| Crystal | Space group | Case | Method | Computed min. direct gap [eV] |
|---|---|---|---|---|
| PbPSe3 | P21/c | on the lattice of SnPSe3 | GGA-PBE | 1.795 |